DFT results

the W(111)/single-layer PtTe$_2$ contact was studied in r2SCAN+rVV10 with HSE06 band edges (remark: the sheet didn't stay whole; this method failed a lab check: a barrier's change between two contacts, against spectra), where its n-SBH equals 1.15 eV and its p-SBH equals -0.495 eV.
P63/mmc TaS2(0001) on P63mc GaN(0001)A, fit 2 was studied in r2SCAN+rVV10, where its minimum interfacial distance equals 1.62 Å and its interface dipole potential equals 1.11 eV.
Within r2SCAN+rVV10, R-3m Pt3Te4(0001) on P63mc AlN(10-10) (remark: this method failed a lab check: work of separation) is found to have an interface separation energy of 0.667 J/m².
Within r2SCAN+rVV10, Al(100) [Fm-3m]/BaAl$_2$Te$_4$(100) [P4/nbm] (remark: this method failed a lab check: work of separation) is found to have an interface separation energy of 0.300 J/m².
a Ti$_5$Si$_3$ contact on AlGaAs$_2$(110) was studied in r2SCAN with HSE06 band edges (remark: this method failed a lab check: a barrier's change between two contacts on one III–V crystal; this method failed a lab check: a barrier's change between two nitrides or other such compounds on Si or Ge), where its n-SBH equals 0.675 eV and its p-SBH equals 1.06 eV.
Within a dielectric-dependent hybrid with spin–orbit coupling, β-Ga2O3/β-Al1.5Ga0.5O3 on β-AlGaO3(−201) (remark: this method failed a lab check: barrier for holes) is found to have a VBM of β-Ga$_2$O$_3$ relative to β-Al$_{1.5}$Ga$_{0.5}$O$_3$ of 0.415 eV.
Within r2SCAN+rVV10, Mo(110) [Im-3m]/TiW(110) [Fd-3m] [bcc (110)], fit 4 is found to have an interface separation energy of 5.80 J/m², a minimum interfacial distance of 2.66 Å and a contact potential difference Φ(Mo) − Φ(TiW) of 0.00469 eV.
Within an estimate of the branch point (r2SCAN+rVV10), Cd$_9$O$_2$S$_7$ (space group P-4m2, tetragonal) is found to have a branch-point energy E$_{BP}$ above the valence-band edge of 1.48 eV.
Within r2SCAN+rVV10, KCl(110) [Fm-3m]/RbYS$_2$(10-14) [R-3m] is found to have an interface separation energy of 0.321 J/m², a minimum interfacial distance of 2.94 Å and an interface dipole potential of -0.112 eV.
Within PBEsol, GeMoO4 (space group C2/m) is found to have a net spin moment of 0.0 Bohr magnetons per atom.
a K$_2$S(111) [Fm-3m]/LaAlO$_3$(0001) [R-3c] stack was studied in r2SCAN+rVV10 with HSE06 band edges, where its VBM of K$_2$S relative to LaAlO$_3$ equals 2.41 eV and its CBM of K$_2$S relative to LaAlO$_3$ equals 0.522 eV.
an OsSi(100) [P2$_1$3]/RuSi(100) [P2$_1$3] stack was studied in r2SCAN+rVV10 with HSE06 band edges, where its VBM of OsSi relative to RuSi equals 0.183 eV and its CBM of OsSi relative to RuSi equals 0.281 eV.
Within r2SCAN+rVV10, In(101) [I4/mmm]/AgCl(100) [Fm-3m] is found to have a minimum interfacial distance of 2.85 Å and an interface dipole potential of -0.862 eV.
Within r2SCAN+rVV10, Pd(111) [Fm-3m]/In$_4$Se$_3$(010) [Pnnm] is found to have a minimum interfacial distance of 2.36 Å and an interface dipole potential of 0.761 eV.
Within a dielectric-dependent hybrid with spin–orbit coupling, the β-Al$_{0.5}$Ga$_{1.5}$O$_3$/β-Al$_{0.75}$In$_{0.25}$GaO$_3$ heterojunction, strained to β-Al$_{0.5}$Ga$_{1.5}$O$_3$ (010) (remark: this method failed a lab check: barrier for holes) is found to have a VBM of β-Al$_{0.5}$Ga$_{1.5}$O$_3$ relative to β-Al$_{0.75}$In$_{0.25}$GaO$_3$ of 0.00410 eV.
Within r2SCAN+rVV10 with HSE06 band edges, P42/mnm MnO2(110) on P63/mmc AgCoO2(10-10) is found to have a VBM of MnO$_2$ relative to AgCoO$_2$ of 0.0551 eV and a CBM of MnO$_2$ relative to AgCoO$_2$ of -0.965 eV.
Within HSE06 with spin–orbit coupling, the Si$_{0.25}$Ge$_{0.75}$/Si$_{0.8125}$Ge$_{0.1875}$ heterojunction, strained to Si$_{0.75}$Ge$_{0.25}$ (001) is found to have a CBM of Si$_{0.8125}$Ge$_{0.1875}$ relative to Si$_{0.25}$Ge$_{0.75}$ of -0.284 eV, a VBM of Si$_{0.25}$Ge$_{0.75}$ relative to Si$_{0.8125}$Ge$_{0.1875}$ of 0.563 eV, a theoretical band gap of Si$_{0.25}$Ge$_{0.75}$ of 0.728 eV and a theoretical band gap of Si$_{0.8125}$Ge$_{0.1875}$ of 1.01 eV.
a BeTe(110) [F-43m]/Bi$_2$TeO$_5$(100) [Aem2] stack was studied in r2SCAN+rVV10 with HSE06 band edges, where its VBM of BeTe relative to Bi$_2$TeO$_5$ equals 2.38 eV and its CBM of BeTe relative to Bi$_2$TeO$_5$ equals 1.67 eV.
Within r2SCAN+rVV10, I4/mcm Ta5Ge3(101) on P21/c MoO2(10-1) is found to have an interface separation energy of 3.50 J/m², a minimum interfacial distance of 1.98 Å and a contact potential difference Φ(Ta$_5$Ge$_3$) − Φ(MoO$_2$) of -0.871 eV.
a Hf contact on ZnS(110) was studied in r2SCAN with HSE06 band edges (remark: this method failed a lab check: a barrier's change between two contacts on one III–V crystal; this method failed a lab check: a barrier's change between two nitrides or other such compounds on Si or Ge), where its n-SBH equals 0.854 eV and its p-SBH equals 2.50 eV.
a SrGa$_2$Te$_4$(010) [Cccm]/RbLaO$_2$(0001) [R-3m] stack was studied in r2SCAN+rVV10 with HSE06 band edges, where its VBM of SrGa$_2$Te$_4$ relative to RbLaO$_2$ equals 1.48 eV and its CBM of SrGa$_2$Te$_4$ relative to RbLaO$_2$ equals -2.42 eV.
Zn0.25Cd0.75Se/Zn0.3125Cd0.1875Mg0.5Se on Zn0.25Cd0.75Se(001) was studied in HSE06 with spin–orbit coupling, where its CBM of Zn$_{0.3125}$Cd$_{0.1875}$Mg$_{0.5}$Se relative to Zn$_{0.25}$Cd$_{0.75}$Se equals 0.669 eV, its VBM of Zn$_{0.25}$Cd$_{0.75}$Se relative to Zn$_{0.3125}$Cd$_{0.1875}$Mg$_{0.5}$Se equals 0.312 eV, its theoretical band gap of Zn$_{0.25}$Cd$_{0.75}$Se equals 1.54 eV and its theoretical band gap of Zn$_{0.3125}$Cd$_{0.1875}$Mg$_{0.5}$Se equals 2.52 eV.
HfO$_2$(001) [P4$_2$/nmc]/SrHfO$_3$(101) [Pnma] was studied in r2SCAN+rVV10, where its interface separation energy equals 1.75 J/m², its minimum interfacial distance equals 1.96 Å and its interface dipole potential equals 0.888 eV.
ZnS(111)B [F-43m]/La$_2$O$_3$(0001) [P-3m1], fit 2 was studied in r2SCAN+rVV10, where its interface separation energy equals 1.03 J/m², its minimum interfacial distance equals 1.86 Å and its interface dipole potential equals 0.374 eV.